| crystal | functional | reflectance at 450 nm [%] | reflectance at 550 nm [%] | reflectance at 633 nm [%] | reflectance at 650 nm [%] |
|---|---|---|---|---|---|
| CsCl-type rhodium aluminide | r2SCAN | 43 | 44 | 47 | 47 |